First-principles data

* Pt4Na7Sb (space group R3): GGA-PBEsol average DOS within approximately ±0.4 eV of the Fermi level 0.327 states/eV per atom
* monoclinic TaW3Se5Te3 (space group Pm): vdW-DF-cx (remark: doubtful: the average over energy may be far from the value at the Fermi level itself, and can even change the other way) average DOS within approximately ±0.4 eV of the Fermi level 0.296 states/eV per atom
* hexagonal Ta3AlC2 (space group P6_3/mmc), -0.75% uniaxial strain parallel to [0001]: GGA-PBEsol average DOS within approximately ±0.4 eV of the Fermi level 0.203 states/eV per atom, strain energy per atom 0.793 meV/atom, applied uniaxial stress (σ > 0 for tension) -2.567 GPa
* PdNi3GeSi (space group Pmma), at 4.5 GPa: revPBE average DOS within approximately ±0.4 eV of the Fermi level 0.570 states/eV per atom
* InB7N8 (space group Imm2): DFT-LDA average DOS within approximately ±0.4 eV of the Fermi level 0.048 states/eV per atom
* tetragonal ordered WGe0.5Si1.5 (space group I4_1md), -1% uniaxial strain parallel to [001]: DFT-LDA (remark: doubtful) average DOS within approximately ±0.4 eV of the Fermi level 0.144 states/eV per atom
* trigonal Ir3Ag2Cu (space group P3m1): WC average DOS within approximately ±0.4 eV of the Fermi level 0.885 states/eV per atom
* trigonal Li4Ga4SSe7 (space group P3m1): r²SCAN average DOS within approximately ±0.4 eV of the Fermi level 0.110 states/eV per atom
* monoclinic ZrTi2N3 (space group C2/m), +2.4% biaxial (010) strain at constant perpendicular cell length: GGA-PBEsol average DOS within approximately ±0.4 eV of the Fermi level 0.412 states/eV per atom, strain energy per atom 22.49 meV/atom, ⟨σ_∥⟩ (tension positive) 14.10 GPa
* cubic LuPtBi (space group P-43m): GGA-PBE (remark: doubtful) average DOS within approximately ±0.4 eV of the Fermi level 0.556 states/eV per atom
* tetragonal B7N6As (space group I-4m2): GGA-PBE average DOS within approximately ±0.4 eV of the Fermi level 0.065 states/eV per atom
* orthorhombic Cu12Sn3Sb (space group Pmm2): GGA-PBEsol average DOS within approximately ±0.4 eV of the Fermi level 0.237 states/eV per atom
* Ti2PtNiSi2 (space group P21/m), +3.38% shear strain between [100] and [010]: GGA-PBEsol (remark: doubtful: the average over energy may be far from the value at the Fermi level itself, and can even change the other way) average DOS within approximately ±0.4 eV of the Fermi level 0.517 states/eV per atom
* monoclinic LiAg3Rh2O6 (space group C2/m), +4.5% strain along the [001] axis, no transverse cell relaxation: GGA-PBE average DOS within approximately ±0.4 eV of the Fermi level 0.466 states/eV per atom, DOS spin polarization near E_F -41.57 %, largest atomic spin magnetic moment 0.565 μ_B, applied uniaxial stress (σ > 0 for tension) 10.29 GPa
* hexagonal CuSe: r2SCAN+D3(BJ) average DOS within approximately ±0.4 eV of the Fermi level 0.348 states/eV per atom
* trigonal ordered MoS0.8Se1.2 (space group P-3m1): WC average DOS within approximately ±0.4 eV of the Fermi level 0.433 states/eV per atom